ScBr$_{2}$Cl (Immm); r2SCAN+rVV10; bulk modulus K 24 GPa
TaNiB$_{2}$ (Pnma); PBEsol; bulk modulus K 297 GPa
Zr$_{2}$TaB$_{6}$ (P6/mmm); r2SCAN; bulk modulus K 266 GPa
Mo$_{3}$O$_{7}$F$_{2}$ (Cmcm); r2SCAN; bulk modulus K 191 GPa
Tb$_{3}$Al (P6$_{3}$/mmc); r2SCAN; bulk modulus K 53 GPa
chalcopyrite MgSnAs$_{2}$ (I$\bar{4}$2d); r2SCAN+rVV10; bulk modulus K 55 GPa
AcBi$_{2}$ (P$\bar{1}$); r2SCAN+rVV10; bulk modulus K 48 GPa
CsInO$_{2}$ (I$\bar{4}$2d); r2SCAN+rVV10; bulk modulus K 52 GPa
BeW$_{6}$O$_{12}$ (P1); r2SCAN; bulk modulus K 134 GPa
zincblende InN; r2SCAN; bulk modulus K 139 GPa; vs experimental value: InN (wurtzite, P63mc): bulk modulus 125.5 GPa (X-ray diffraction)
Bi5V3O15 (P1); r2SCAN+U; bulk modulus K 58 GPa
TlLuO$_{2}$ (R$\bar{3}$m); r2SCAN; bulk modulus K 101 GPa
CuNi$_{4}$O$_{5}$ (C2/m); r2SCAN+U; bulk modulus K 206 GPa
K$_{2}$Al$_{4}$GeSiAs$_{2}$ (P3m1); r2SCAN+rVV10; bulk modulus K 46 GPa
InGa$_{3}$As$_{4}$ (I$\bar{4}$2m); r2SCAN+rVV10; bulk modulus K 71 GPa
HfBi (P4/nmm); r2SCAN; bulk modulus K 34 GPa
Hf$_{27}$N$_{26}$ (Fm$\bar{3}$m); r2SCAN; bulk modulus K 275 GPa
Hf$_{2}$Ti$_{2}$Al$_{3}$ (P6/mmm); r2SCAN; bulk modulus K 123 GPa
Ag$_{3}$GeS$_{4}$ (I$\bar{4}$2m); r2SCAN+rVV10; bulk modulus K 67 GPa
ScGaO$_{3}$ (Pna2$_{1}$); PBEsol; bulk modulus K 170 GPa
PrZn2 (Imma); r2SCAN; bulk modulus K 56 GPa
Cs$_{2}$Rb$_{2}$KTlCd$_{2}$Ga$_{2}$Se$_{8}$ (P2$_{1}$); r2SCAN; bulk modulus K 17 GPa
SrCo$_{2}$Al$_{9}$ (P6/mmm); r2SCAN; bulk modulus K 91 GPa
V$_{2}$CrMnSi (R3m); r2SCAN; bulk modulus K 151 GPa
Mn$_{3}$Al$_{2}$Si$_{4}$ (Cmcm); r2SCAN; bulk modulus K 134 GPa
In$_{5}$Sn$_{24}$Sb$_{5}$ (F$\bar{4}$3m); r2SCAN; bulk modulus K 36 GPa
Ag2SiO3 (P21/c); r2SCAN; bulk modulus K 78 GPa
BeGa$_{2}$O$_{4}$ (Pnma); r2SCAN; bulk modulus K 117 GPa
CuPdTe (Pnma); r2SCAN; bulk modulus K 85 GPa
Li$_{7}$V$_{2}$O$_{6}$F$_{3}$ (Cmcm); r2SCAN+U; bulk modulus K 83 GPa
SiBCP (R3m); r2SCAN; bulk modulus K 191 GPa
PrAu3Tl2 (P63/mmc); PBEsol; bulk modulus K 80 GPa